Relaxed structures from a DFT study of Ge substituting for Al at the Σ3 (112)[1-10] symmetric tilt grain boundary in CsCl-type RhAl

They can include metastable forms and reference structures, such as a clean host or a free molecule. Learned potentials proposed many of the starting structures, and made any amorphous part.

A slab (Al95GeRh96), relaxed in r2SCAN with the first 24 atoms held:
192
Lattice="8.4246 5.159 0 -8.4246 5.159 0 0 0 41.01" pbc="T T F"
Rh -4.213 4.344 18.525
Rh 0 4.344 18.525
Rh 4.213 4.344 18.525
Rh 0 9.503 18.525
Al 0 1.785 18.557
Al -4.212 6.944 18.557
Al 0 6.944 18.557
Al 4.212 6.944 18.557
Rh -2.107 2.648 19.896
Rh 2.106 2.648 19.896
Al -6.319 5.22 19.896
Al -2.106 5.22 19.896
Al 2.106 5.22 19.896
Al 6.318 5.22 19.896
Rh -2.106 7.807 19.896
Rh 2.106 7.807 19.896
Al 0 1.784 21.236
Al -4.212 6.943 21.236
Al 0 6.943 21.236
Al 4.212 6.943 21.236
Rh -4.213 4.344 21.27
Rh 0 4.344 21.27
Rh 4.213 4.344 21.27
Rh 0 9.503 21.27
Al -4.215 3.415 6.513
Al -0.003 3.415 6.513
Al 4.209 3.415 6.513
Al -0.003 8.574 6.513
Rh -0.003 0.825 6.588
Rh -4.215 5.984 6.588
Rh -0.003 5.984 6.588
Rh 4.209 5.984 6.588
Al -2.11 1.667 7.526
Al 2.102 1.667 7.526
Al -2.11 6.826 7.526
Al 2.102 6.826 7.526
Rh -6.322 4.223 7.651
Rh -2.109 4.223 7.651
Rh 2.103 4.223 7.651
Rh 6.315 4.223 7.651
Rh -0.005 2.561 8.915
Al -4.217 5.146 8.858
Al -0.005 5.146 8.858
Al 4.207 5.146 8.858
Rh -4.217 7.72 8.915
Rh -0.005 7.72 8.915
Rh 4.207 7.72 8.915
Al -0.005 10.305 8.858
Al -2.111 3.434 10.038
Al 2.101 3.433 10.038
Al -2.111 8.592 10.038
Al 2.101 8.592 10.038
Rh -6.323 6.016 10.101
Rh -2.111 6.016 10.101
Rh 2.101 6.016 10.101
Rh 6.314 6.017 10.101
Al -0.005 1.716 11.295
Rh -4.217 4.295 11.304
Rh -0.005 4.295 11.304
Rh 4.208 4.295 11.304
Al -4.217 6.875 11.295
Al -0.005 6.875 11.295
Al 4.208 6.875 11.295
Rh -0.005 9.454 11.304
Rh -2.11 2.595 12.522
Rh 2.102 2.595 12.522
Al -6.322 5.167 12.501
Al -2.11 5.167 12.501
Al 2.102 5.167 12.501
Al 6.314 5.167 12.501
Rh -2.111 7.753 12.522
Rh 2.102 7.754 12.522
Rh -0.003 0.87 13.721
Al -4.216 3.457 13.721
Al -0.003 3.457 13.721
Al 4.209 3.457 13.721
Rh -4.216 6.029 13.721
Rh -0.003 6.029 13.721
Rh 4.209 6.029 13.721
Al -0.003 8.616 13.721
Al -2.109 1.739 14.948
Al 2.104 1.739 14.948
Rh -6.321 4.326 14.945
Rh -2.109 4.326 14.945
Rh 2.104 4.325 14.945
Rh 6.316 4.326 14.945
Al -2.109 6.898 14.948
Al 2.104 6.898 14.948
Rh -4.214 2.604 16.123
Rh -0.002 2.604 16.123
Rh 4.211 2.604 16.123
Rh -0.001 7.763 16.123
Al -0.002 0.031 16.169
Al -4.214 5.19 16.169
Al -0.002 5.19 16.169
Al 4.21 5.19 16.169
Al -2.107 3.475 17.413
Al 2.106 3.474 17.413
Rh -6.319 6.068 17.387
Rh -2.107 6.067 17.387
Rh 2.105 6.067 17.387
Rh 6.317 6.068 17.387
Al -2.107 8.634 17.413
Al 2.105 8.633 17.413
Al -2.107 3.473 22.377
Al 2.105 3.473 22.377
Rh -6.32 6.067 22.407
Rh -2.107 6.066 22.407
Rh 2.105 6.067 22.407
Rh 6.317 6.067 22.407
Al -2.107 8.632 22.377
Al 2.105 8.632 22.377
Al -0.002 0.029 23.625
Al -4.215 5.189 23.626
Al -0.002 5.188 23.625
Al 4.21 5.189 23.625
Rh -4.214 2.603 23.672
Rh -0.002 2.603 23.671
Rh 4.21 2.604 23.671
Rh -0.002 7.762 23.671
Al -2.109 1.736 24.841
Al 2.103 1.736 24.841
Al -2.11 6.895 24.841
Al 2.103 6.895 24.841
Rh -6.322 4.32 24.851
Rh -2.109 4.32 24.851
Rh 2.103 4.319 24.851
Rh 6.315 4.32 24.851
Rh -0.004 0.871 26.071
Al -4.216 3.457 26.074
Al -0.004 3.456 26.075
Al 4.208 3.455 26.075
Rh -4.216 6.032 26.073
Rh -0.004 6.03 26.071
Rh 4.208 6.03 26.072
Al -0.005 8.615 26.075
Rh -2.111 2.585 27.281
Rh 2.102 2.585 27.283
Al -6.323 5.165 27.28
Al -2.112 5.166 27.279
Al 2.1 5.165 27.281
Al 6.314 5.165 27.281
Rh -2.112 7.744 27.283
Rh 2.101 7.744 27.281
Al -0.007 1.719 28.509
Rh -4.218 4.308 28.488
Rh -0.006 4.306 28.489
Rh 4.206 4.306 28.49
Al -4.218 6.882 28.523
Al -0.005 6.878 28.508
Al 4.206 6.88 28.509
Rh -0.007 9.465 28.489
Al -2.114 3.428 29.712
Al 2.1 3.427 29.716
Rh -6.328 6.005 29.701
Rh -2.11 6.005 29.701
Rh 2.1 6.006 29.703
Rh 6.311 6.006 29.703
Al -2.114 8.586 29.716
Al 2.101 8.587 29.712
Rh -0.012 2.568 30.905
Rh 4.204 2.576 30.925
Rh -0.004 7.728 30.905
Rh 4.205 7.73 30.907
Al -4.22 5.15 30.971
Al 0.002 5.14 30.974
Al 4.204 5.152 30.958
Al -0.017 10.299 30.974
Al 2.083 1.685 32.127
Rh -6.323 4.27 32.094
Rh -2.117 4.271 32.093
Rh 2.105 4.266 32.097
Rh 6.303 4.266 32.098
Al -2.099 6.844 32.127
Al -2.12 1.694 32.152
Al 2.104 6.853 32.152
Rh -0.004 0.775 33.356
Rh -4.219 5.946 33.356
Rh -0.008 5.934 33.356
Rh 4.206 5.888 33.356
Al -4.219 3.373 33.482
Al -0.012 3.374 33.485
Al -0.001 8.533 33.484
Ge 4.206 3.404 33.695
Rh -2.118 2.535 34.42
Rh 2.104 2.52 34.398
Rh -2.115 7.68 34.397
Rh 2.105 7.693 34.42
Al -6.332 5.117 34.49
Al -2.104 5.118 34.489
Al 2.061 5.143 34.509
Al 6.351 5.143 34.509
